Pb$_{2}$MgSeTe$_{2}$ (I4/mmm), with the lattice vectors of Pb$_{2}$CdSeTe$_{2}$ / r2SCAN / computed smallest direct gap 1.435 eV
CsBr$_{3}$ (R$\bar{3}$m) / HSE06 / computed smallest direct gap 3.743 eV / hole mass (harmonic mean over directions) 1.989 m_e
dolomite CaMgC$_{2}$O$_{6}$ / evGW0@r²SCAN / computed smallest direct gap 9.863 eV
Cu2TiSe2Te (Imm2), -1.5% biaxial strain in the (001) plane / HSE06 / computed smallest direct gap 1.414 eV / energy relative to the unstrained cell 2.498 meV/atom / mean in-plane stress, positive in tension -0.848 GPa